[RPBE+D3] zinc-blende gallium(III) antimonide, biaxially strained by +2% in the (001) plane: V/N = 30.2 Å^3/atom
[PBE] rhombohedral Bi2FeScO6 (R3), cell parameters taken from Bi2FeAlO6: D(E) averaged from about 0.2 eV below to about 0.2 eV above E_F = 0.949 states/eV per atom, spin polarization around the Fermi energy = -24.91 %